Computed values

Calculations on Re_W in free-standing monolayer WSi₂N₄ with DFT-HSE06 (remark: such sites, shapes and spins missed their lab check) yield a net spin moment (charge -1) of 0.0 μB, a distance from the Re atom to its nearest neighbour, N (charge -1) of 2.07 Å and a Bader charge of the Re atom (charge -1) of 1.61 e.